First-principles data

Calculations on an In vacancy near the HfO2/InAs(001) interface with In termination (3.5 Å into the InAs from interface 2, the lower cation-terminated (001) face of InAs against HfO2, at a site bonded to 4 As) with r2SCAN (remark: one site in one model; one charge is only metastable; not converged with the cell's size; the same calculation in HSE06 missed its lab check) yield an ε(0/-1) − E_VBM, InAs of 0.01 eV and an ε(-1/-2) − E_VBM, InAs of 0.63 eV.
Calculations on an In atom (with a share of the trapped electrons; neighbours O at 2.11, 2.13, 2.26, 2.42 and 2.47 Å; nearest metal In at 2.79 Å; 2.28 Å from the defect) at an O vacancy holding one H (charge -1; as H on metal; the missing O was bonded to 3 In and 1 Zn; nearest metals In at 1.8 Å, In at 2.1 Å, Zn at 2.2 Å, In at 2.3 Å and Ga at 3.2 Å) in amorphous In-Ga-Zn oxide (In:Ga:Zn = 2:1:1) with r2SCAN (remark: a learned potential made the glass; it may ionize in a larger cell; metals trap two of the electrons, and in HSE06 such forms are almost never as stable as charge +1) yield a number of s electrons gained within the atom's sphere on introducing the defect of 0.13.
With r²SCAN+rVV10, we obtain for a gain peak (mostly the scissor of CH2 bonded to C and two Ru) in the infrared difference spectrum (after less before, reacting groups only, field normal to the surface, 20 cm-1 line width) of the step Et* → CH2=CH2* + H* (earlier: Et is adsorbed alone) on clean Ru(0001) surface (1.0 nm² surface cell) (remark: not checked against measurements; the product may have lower forms) an increase in IIR per cell, reported as one line of the same peak amplitude of 2.2 km/mol.
Calculations on a free-standing (001) film of 6 cation layers cut from antipolar orthorhombic (Pbca) HfO2 (indexed on a 10.0 × 5.2 × 5.0 Å cell, bare, doped with 1 Si for Hf per 52 Å² cell, dopants in the second cation layer) with PBEsol on r²SCAN+rVV10 geometries (remark: the same calculation in r2SCAN+rVV10 missed its lab check; includes a lasting rearrangement of the host) yield a Si segregation energy relative to the slab centre (negative if favourable) of -1.541 eV per Si.
Calculations on a surface Si atom (bonded to 3 N, and to N of the adsorbate; 0.2 Å above the adsorbate-free surface's top heavy atom) beside intact adsorbed NH3 on bare β-Si3N4(10-10) (coverage 0.76 per nm²) with r²SCAN ΔSCF on r²SCAN+rVV10 geometries (remark: its lab check passed, but had no case like this) yield a Si 2p3/2 binding energy (referenced to the vacuum level of the adsorbate-free surface, calibrated to one measured line) of 108.30 eV, a ΔEB(Si 2p3/2) relative to the substrate line of 0.92 eV, a Si 2p3/2 CLS in the initial-state approximation, relative to the substrate peak of 0.68 eV and a screening component of the substrate-referenced silicon 2p3/2 binding-energy shift of 0.24 eV.
Calculations on Cu(dmap)2 adsorbed on Al/Cu-terminated θ-CuAl2(101) (dmap: 1-dimethylamino-2-propoxide) with rev-vdW-DF2 (remark: a bond is so stretched that an adsorbate may be little more than its pieces; some starts fell apart, so it may be short-lived) yield a shortest bond from adsorbate Cu to surface Cu of 2.39 Å, a minimum bond length from adsorbed-species copper to surface aluminum of 2.50 Å, a minimum bond length from adsorbed-species oxygen to surface aluminum of 1.77 Å, a minimum bond length from adsorbed-species oxygen to surface copper of 2.16 Å, a longest C–C bond in the adsorbed species of 1.53 Å and a largest C-O bond length inside the adsorbate of 1.45 Å.
With r²SCAN+rVV10, we obtain for an S atom (bonded to H and C, and to Hf of the surface; accepting an H bond from O) of intact adsorbed EtSH on hydroxyl-covered monoclinic HfO2(001) with a bridging OH density of 7.6 × 10¹⁴ cm⁻² (coverage 0.95 × 10¹⁴ cm⁻²) an internuclear distance of the sulfur-hydrogen bond of 1.34 Å, an internuclear distance of the sulfur-carbon bond of 1.83 Å, a d(S–Hf_surf) of 2.87 Å, a H···A hydrogen-bond length (accepted from O) of 2.53 Å and a height above the topmost non-hydrogen atom of the adsorbate-free surface of 1.5 Å.
With HSE06, we obtain for O-site F paired with O-site N (F_O–N_O) in rutile GeO2 (charge +1, spin 1/2, about C2v symmetry, nucleus: Ge with 5 O at 1.86 to 1.88 Å and 1 N at 1.97 Å, 1.97 Å from the atom with the most spin) (remark: the isotropic part lacks core polarization) a principal HFCC A(⁷³Ge), smallest in magnitude of 12.0 MHz, an intermediate-magnitude principal value of the ⁷³Ge hyperfine tensor of 12.1 MHz and a largest-magnitude principal value of the ⁷³Ge hyperfine tensor of 13.3 MHz.